| Compound | Symmetry | Functional | Remark | Result |
|---|---|---|---|---|
| PdEuSi | P213 | r²SCAN+U | - | Curie Weiss temperature -15 K |
| AlWIr2 | P4/mmm | DFT-r2SCAN | - | shear modulus 185 GPa; Young's modulus 460 GPa; Poisson ratio 0.25; density 17.5 g/cm³; hydrostatic bulk modulus 302 GPa; universal anisotropy index 0.22 |
| In2CuTe4 | C2/m | r²SCAN+rVV10 | metallic, and in good metals electrons carry most of the heat | bulk over shear modulus 1.85; longitudinal sound speed 2.82 km/s; transverse sound speed 1.58 km/s; mean sound speed 1.76 km/s; Debye temperature 169 K; minimum lattice thermal conductivity 0.35 W/(m K) |
| Sc3CBi | Cmcm | DFT-r2SCAN | - | mean Bader basin volume (Sc) 12.8 Å³; mean Bader basin volume (C) 19.4 Å³; mean Bader basin volume (Bi) 39.6 Å³ |
| TiCaTeO6 | P312 | DFT-r2SCAN | - | electron effective mass 0.97 m_e |
| Bi3InMgLa | P21/m | r²SCAN+rVV10 | - | interband ε2 (0.5 eV) 29; interband ε2 (0.75 eV) 16; interband ε2 (1 eV) 13; interband ε2 (1.25 eV) 14; interband ε2 (1.5 eV) 18; interband ε2 (2 eV) 23 |
| HfPtSr2O6 | C2/m | DFT-HSE06 | - | calculated least direct gap 3.57 eV; calculated band gap with spin-orbit coupling 3.44 eV; calculated least direct gap with spin-orbit coupling 3.51 eV |
| SnIn7 | Fm-3m | DFT-r2SCAN | - | electrons per atom (filled shells, In 5s) 1.3; band centre from the Fermi level (filled shells, In 5s) -4.43 eV; electrons per atom (filled shells, In 5p) 1.7; band centre from the Fermi level (filled shells, In 5p) -3.71 eV; electrons per atom (filled shells, Sn 5s) 1.6; band centre from the Fermi level (filled shells, Sn 5s) -6.41 eV |
| Bi4Zr5 | I4/m | r²SCAN+rVV10 | - | electrons per atom (filled shells, Zr 4d) 3.1; band centre from the Fermi level (filled shells, Zr 4d) -1.58 eV; electrons per atom (filled shells, Bi 6s) 1.7; band centre from the Fermi level (filled shells, Bi 6s) -10.94 eV; electrons per atom (filled shells, Bi 6p) 3.5; band centre from the Fermi level (filled shells, Bi 6p) -2.57 eV |
| BaTlNaCl6 | P312 | DFT-r2SCAN | - | r2SCAN gap without the coupling 2.90 eV |
| Ta2LiSbO8 | Cmmm | DFT-r2SCAN | - | energy above hull 21 meV/atom; cohesive energy 6.12 eV/atom; density 7.56 g/cm³; formation energy with spin-orbit coupling -2.551 eV/atom |
| C9H14Cl6N2O4 | P21 | r²SCAN+rVV10 | - | electron density of states mass 6.6 m_e; effective density of conduction states at 300 K 4.3e+20 per cm³; distance to the next conduction band 0.00 eV; hole mass 12 m_e; hole density of states mass 10 m_e; effective density of valence states at 300 K 8e+20 per cm³ |
| Bi3Pd | Im-3 | r²SCAN+rVV10 | - | electrons per atom (filled shells, Pd 4d) 9.3; band centre from the Fermi level (filled shells, Pd 4d) -3.61 eV; electrons per atom (filled shells, Bi 6s) 1.8; band centre from the Fermi level (filled shells, Bi 6s) -11.04 eV; electrons per atom (filled shells, Bi 6p) 3.1; band centre from the Fermi level (filled shells, Bi 6p) -2.86 eV |
| Sn3NaP3 | Pmc21 | r²SCAN+rVV10 | - | energy above hull 16 meV/atom; cohesive energy 3.38 eV/atom; density 4.25 g/cm³; formation energy with spin-orbit coupling -0.211 eV/atom |
| C11H8Br3HgN3O | C2/m | r²SCAN+rVV10 | - | hole mass (along b) 2.1 m_e |
| Cu2SrSi | P63/mmc | DFT-HSE06 | - | calculated band gap 0.00 eV |
| BiCuY4 | P21/m | DFT-r2SCAN | - | electrons per atom (filled shells, Y 4d) 2.1; band centre from the Fermi level (filled shells, Y 4d) -1.46 eV; electrons per atom (filled shells, Cu 3d) 9.6; band centre from the Fermi level (filled shells, Cu 3d) -3.43 eV; electrons per atom (filled shells, Bi 6s) 1.6; band centre from the Fermi level (filled shells, Bi 6s) -11.31 eV |
| AuPd14Sc | P4/mmm | DFT-r2SCAN | - | field gradient Vzz (Sc) -0.91 ×10²¹ V/m²; field gradient's asymmetry (Sc) 0.00; quadrupole coupling size (Sc) 4.82 MHz; highest NQR line (Sc) 1.03 MHz |
| VPbRbBr6 | C2 | r²SCAN+U+rVV10 | - | magnetic moment 0.22 μB/atom |
| PtV3N | C2/m | DFT-r2SCAN | - | resistivity times mean free path along worst axis 23.7 ×10⁻¹⁶ Ω m² |
| In2PdRu | P4/mmm | DFT-r2SCAN | - | electrons per atom (filled shells, Ru 4d) 7.6; band centre from the Fermi level (filled shells, Ru 4d) -1.91 eV; electrons per atom (filled shells, Pd 4d) 9.4; band centre from the Fermi level (filled shells, Pd 4d) -3.46 eV; electrons per atom (filled shells, In 5s) 0.9; band centre from the Fermi level (filled shells, In 5s) -6.85 eV |
| AgRuBa6 | P-31c | DFT-r2SCAN | - | magnetic moment 0.09 μB/atom |
| ReLiNa4O6 | C2/m | DFT-r2SCAN | - | field gradient Vzz (Li) 0.28 ×10²¹ V/m²; field gradient's asymmetry (Li) 0.12; quadrupole coupling size (Li) 0.273 MHz; highest NQR line (Li) 0.137 MHz; field gradient Vzz (Re) -15.3 ×10²¹ V/m²; field gradient's asymmetry (Re) 0.56 |
| ZnRh6Ru | P4/mmm | DFT-r2SCAN | - | reflectance (450 nm) 74 %; reflectance (550 nm) 78 %; reflectance (633 nm) 80 %; reflectance (650 nm) 80 % |